Within DFT (PBE), ordered Ge<sub>0.25</sub>Si<sub>0.75</sub>O<sub>2</sub> [P3, #143] is found to have an electron band mass of 0.62 m_e.
Within DFT (PBEsol), Pb2TiSnO6 [P4/mmm] (remark: doubtful) is found to have an electron band mass of 0.71 m_e.